Simulation summary

formula  symmetry  case  theory  remark  result
cubic BAs  F$\bar{4}$3m  Bi atom occupying a B lattice site (Bi$_{B}$)  DD-RSH-CAM  a further charge may be stable  highest thermodynamically stable charge state 2 e; lower end of the stable charge-state range 0.00 e
wurtzite AlN with Mg on 16.7% of the cation sites and Hf on 16.7% of the cation sites  -  (0001) film at 0% biaxial strain, one quasi-random Al32Mg8Hf8N48 cell, uniform polarization reversal through the layered hexagonal structure  r2SCAN+rVV10  -  average displacement of the anions with respect to the cations 1.106 Å; Z* of an anion averaged over its travel -3.00 e
a-Ga-Zn-O (cation ratio Ga:Zn = 1:5)  -  O atom (bonded to 1 Ga and 3 Zn; 2.92 Å from the defect) at an O vacancy (charge +2; the missing O was bonded to 1 Ga and 3 Zn; nearest metals Zn at 1.8 Å, Zn at 2.1 Å, Zn at 2.3 Å, Ga at 2.5 Å and Zn at 3.2 Å)  DFT-r2SCAN  not checked against measurements; a learned potential made the glass; without the cell's charged background, about 0.2 eV higher per unit of positive charge; with the core hole its sign may differ  initial-state O 1s core-level shift (CLS) from the mean O binding energy in the defect-free film -0.06 eV; initial-state O 1s core-level binding energy shift relative to the same atom in the defect-free structure 0.15 eV
bare Ni(111) substrate  -  ordered monolayer of the alkyne C8H6 (R-C≡CH → RCC* + ½ H2, R = phenyl), 3.21 molecules per nm², 1 per cell  optB88-vdW on rev-vdW-DF2 geometries  not checked against measurements  energy change per molecule on reaction of the gas with the uncoated surface (negative if energy is released) -2.13 eV
Zn$_{2}$SnO$_{4}$ (P$_{4122}$) with Ta replacing 25% of the Sn atoms, i.e. 3.1×10²¹ Ta atoms per cm³  -  periodic array of neutral dopants, at the undoped r2SCAN lattice  DFT-r2SCAN  not checked against measurements  (E$_{F}$ − E$_{CBM}$)_SOC − (E$_{F}$ − E$_{CBM}$)_noSOC for the rigid-band pristine host with the same number of electrons -0.001 eV
amorphous 3:1:1 indium-gallium-zinc oxide  -  O atom (bonded to 3 In and 1 Ga at 1.98 to 2.27 Å), defect-free, quenched sample 7  LAK on r2SCAN geometries  such values missed their lab check; a learned potential made the glass  C_Q(¹⁷O) 2.64 MHz
gaseous GaH2Cl  -  name: chlorodihydridogallium  binary-encounter-Bethe (BEB) theory on G0W0 levels//ωB97X-D3(BJ)  not checked against measurements  Maxwellian electron-impact ionization rate coefficient at T$_{e}$ = 2 eV 1.5e-16 m³/s; Maxwellian electron-impact ionization rate coefficient at T$_{e}$ = 3 eV 1.4e-15 m³/s; Maxwellian electron-impact ionization rate coefficient at T$_{e}$ = 5 eV 1e-14 m³/s; Maxwellian electron-impact ionization rate coefficient at T$_{e}$ = 10 eV 5.3e-14 m³/s
Co  P6$_{3}$/mmc  substitutional Ir solute on the Co site at the core of a basal-slip ⟨a⟩ edge dislocation, Burgers vector 1/3⟨11-20⟩, line along ⟨1-100⟩, glide plane (0001), one defect per 8.7 Å of line  RPBE  -  bulk value of the shortest Ir bond length 2.54 Å; Löwdin atomic charge on Ir (bulk) -0.15 e; local magnetic moment of Ir in the bulk host (Hirshfeld partitioning) 0.48 μB